Simulation summary

Compound; Space group; Case; Theory; Remark; Result
Si; #227; ordered alloy with C substituting for 1 of 16 Si atoms, neutral Si₁₅C supercell, space group F4̄3m, (111)[112̄] shear, all other stress components relaxed; r²SCAN; -; "interatomic distance of the Si-Si neighbours stretched most by the load at 0% strain in shear 2.383 Å; interatomic distance of the Si-Si neighbours stretched most by the load at 1.4% strain in shear 2.386 Å; interatomic distance of the Si-Si neighbours stretched most by the load at 3.5% strain in shear 2.391 Å; interatomic distance of the Si-Si neighbours stretched most by the load at 7% strain in shear 2.401 Å; interatomic distance of the Si-Si neighbours stretched most by the load at 10.5% strain in shear 2.414 Å; interatomic distance of the Si-Si neighbours stretched most by the load at 14% strain in shear 2.429 Å"
amorphous Al2O3 with 7.2 OH per nm²; -; "reaction O-H* + MoCl5 → O-MoCl4* + HCl at a full inhibitor layer of acetylacetone (enol) (bound by Hacac + OH* → C5H7O2* + H2O; 3.6 per nm²), 1.11 nm² cell, gas at 10 Pa"; transition-state theory on optB88-vdW//r2SCAN+rVV10; "not checked against measurements; a surface atom is drawn up, over an unknown barrier; an unconfirmed saddle; one patch of a glass that a learned potential made; the adsorbed precursor is ionized, so this holds only at about one per cell; the slab has a lower form; with estimated vibrations"; "Arrhenius Ea of the reaction from the adsorbed state at 400 °C 1.86 eV; log10 of the first-order rate constant for reaction of the adsorbed species, in s⁻¹, at 400 °C -3.6"
quartz (SiO₂); #154; missing Si atom (v_Si), charge -3, spin 1/2, about C1 symmetry, nucleus: O with 2 Si at 1.58 to 1.82 Å, part of the defect, 2.97 Å from the atom with the most spin; r2SCAN on HSE06 geometries; HSE06, which gave the structure, may spread the hole too far; "e²qQ/h for ¹⁷O -5.71 MHz; integrated spin magnetization in the atom's Voronoi volume -0.001 electrons"
the reaction CH3N(CH3)CH2C(CH2)O* → CH3N(CH3)CHC(CH2)O* + H* on Cu(111); -; -; optB88-vdW//rev-vdW-DF2; the same calculation in rev-vdW-DF2 missed its lab check; reaction barrier measured from the adsorbed reactant 0.92 eV
gas-phase reaction SiH3(NsBu2) + NH3 → SiH2(NH2)(NsBu2) + H2; -; -; PBE0-D3(BJ); -; "heat of reaction at 298 K (ΔH, negative if exothermic) -48.8 kJ mol⁻¹; reaction entropy change at 298 K, 1 bar -45 J/(mol K)"
Si-H bond cleavage in Si(GeH₃)(SiH₃)(OH)-H (SiGe cluster model) by aqueous HF₂⁻; -; with 3 extra explicit water molecules and 1 M etchant, via an associative route; r2SCAN-D4/SMD//B3LYP-D4; "this method missed its lab check; the change with temperature is unreliable"; lg(k/s⁻¹) per bond from Eyring theory at 80 °C and c(etchant) = 1 mol/L 5.0
Ru(0001) slab with an ordered (2×2) overlayer of O adatoms in threefold hcp positions (¼ monolayer); -; "surface Ru atom (bonded to H and 9 Ru, and to C of the adsorbate; 1.2 Å below the adsorbate-free surface's top heavy atom) beside intact adsorbed RuCp2, θ = 0.99 nm⁻²"; r2SCAN+rVV10; -; "Ru–H bond length 1.95 Å; shortest Ru–Ru bond 2.58 Å; maximum bond distance r_max(Ru–Ru) 2.72 Å; surface–adsorbate Ru–C bond length 2.37 Å"
β-ZrF4(100); -; reaction Zr* + 4 F* + Hhfac(g) → Zr vacancy + ZrF3(hfac)(g) + HF(g) at a top Zr atom (originally bonded to 6 F), 1.54 nm² cell; r2SCAN+rVV10; this method missed its lab check on which materials etch; overall reaction energy per atom removed 3.36 eV